Compound & Space group & System & observed & Functional & Remark & Ionization potential (IP) [eV] \\
\hline
BN & F-43m & (110) surface, 6.4 Å film & - & DFT (PBE) & - & 6.5 \\
AgTaS$_{3}$ (110) surface & Cmcm & 9.9 Å thick & - & DFT (PBE) & - & 5.6 \\
InAlPSb (11$\bar{2}$0) surface & R3m & 10.8 Å thick & - & HSE06@PBE & - & 5.3 \\
1T-SnSe2 & P-3m1 & sheet, 1 layer & - & r2SCAN+rVV10 & - & 6.3 \\
gamma-InSe & R3m & sheet, 2 layers & - & HSE06 hybrid DFT & - & 6.0 \\
sphalerite-type cadmium selenide (110) surface & - & 13.2 Å thick & CdSe (phase not stated): ionisation energy = 6.62 eV (single crystal, (110) face, 1x1 surface) & HSE06@PBE & - & 6.2 \\
Pb$_{3}$Sn$_{2}$Se$_{2}$Te$_{3}$ (010) surface & Imm2 & 6.3 Å thick & - & DFT-LDA & - & 4.2 \\
NaNO2 & Imm2 & (110) surface, 8.9 Å film & - & DFT (PBEsol) & - & 5.6 \\
potassium iodide (110) surface & Pm$\bar{3}$m & 15.4 Å thick & KI (Fm-3m): ionisation energy = 7.3 eV (photoemission threshold) & DFT (PBE) & - & 5.0 \\
niobium phosphide (110) surface & I4$_{1}$md & 8.3 Å thick & - & SCAN & - & 4.0 \\
AlN & Fm-3m & (001) surface, 6.1 Å film & AlN (P63mc): ionisation energy = 9.5 eV (air-exposed epitaxial film, unchanged after sputter and anneal, synchrotron ARUPS) & HSE06@PBE & - & 5.7 \\
HfSTe & - & sheet, in-plane strain ε$_{xx}$ = ε$_{yy}$ = +2% & - & DFT (PBE) & - & 4.8 \\
NiSnAs2 & R3m & (11-20) surface, 6.0 Å film & - & DFT-LDA & - & 4.7 \\
SnSi$_{2}$ (100) surface & I$\bar{4}$m2 & H-capped slab of thickness 6.2 Å & - & DFT-LDA & - & 4.7 \\
Cd2SSe & P3m1 & (11-20) surface, 8.6 Å film & - & PBE+D3(BJ) & - & 6.0 \\
indium monosulfide & P6$_{3}$/mmc & sheet, 2L & - & PBE+D3(BJ) & - & 6.1 \\
Ta2O5 & Cmmm & (010) surface, 13.1 Å film & - & DFT (PBEsol) & - & 5.7 \\
1T-hafnium disulfide & P$\bar{3}$m1 & sheet, number of layers: 1 & - & rVV10 & - & 6.5 \\
calcium hydride (110) surface & Fm$\bar{3}$m & 5.7 Å thick & - & DFT (PBEsol) & - & 3.1 \\
GeBiSbTe4 & R3m & sheet, 2 layers & - & HSE06 hybrid DFT & doubtful & 4.9 \\
ZrTiSeS$_{5}$ & Pm & sheet, number of layers: 1 & - & DFT-LDA & doubtful & 5.9 \\
KAgSb2S4 & C2 & (100) surface, 10.2 Å film & - & PBE+D4 & - & 5.0 \\
CaAl$_{2}$Si$_{2}$ & - & (11-20) film, around 8 angstroms thick, outermost calcium swapped out for strontium & - & HSE06 hybrid DFT & - & 3.7 \\
Rh2O3(II)-type alumina (100) surface & - & 14.2 Å thick & - & HSE06 hybrid DFT & - & 7.2 \\
ordered Ge$_{0.5}$Si$_{0.5}$O$_{2}$ (110) surface & C222$_{1}$ & 15.0 Å thick & - & DFT-LDA & - & 8.5 \\
Sb4S3Te3 & Cm & sheet, 3 layers & - & PBE+D3(BJ) & doubtful & 5.6 \\
γ-stannous fluoride (001) surface & P4$_{1}$2$_{1}$2 & 12.4 Å thick & - & rSCAN & - & 6.0 \\
lithium cobalt phosphate (100) surface & I$\bar{4}$ & 11.9 Å thick & - & WC & - & 5.5 \\
potassium lutetium sulfide (11$\bar{2}$0) surface & R$\bar{3}$m & 6.0 Å thick & - & DFT (PBE) & - & 4.3 \\
ordered Cd$_{0.2}$Hg$_{0.8}$S (100) surface & Imm2 & 6.2 Å thick & - & HSE06 hybrid DFT & - & 6.2 \\
ordered Mg$_{0.5}$Zn$_{0.5}$O (100) surface & Pmn2$_{1}$ & 8.2 Å thick & - & HSE06@PBE & - & 7.2 \\
magnesium silicon nitride & - & (110) film, roughly 10 angstroms thick, using the ordered phase's crystallographic axes & - & DFT (PBEsol) & - & 5.4 \\